DFT-PBEsol gives SnIn<sub>2</sub>S (space group Pmn2<sub>1</sub>) a computed band gap of 0.00 eV. DFT (LDA) predicts that RuAu2O5 (space group I4mm) has a density of states within about 0.2 eV of the Fermi level of 0.299 states/eV per atom. DFT-r2SCAN gives Mg2FeH6 (space group Fm-3m) a formation energy of -0.32 eV/atom. Measurements on Mg2FeH6 (Fm-3m) find a formation enthalpy of -232.2 kJ/mol. DFT-r2SCAN gives Ga5RuU (space group P4/mmm, No. 123) (+3.6% shear deformation between [110] and [001]) (remark: not the ground state) a density of states within about 0.2 eV of the Fermi level of 0.501 states/eV per atom, a spin polarisation near the Fermi level of 23.42 % and a largest spin moment on one atom of 2.192 μB.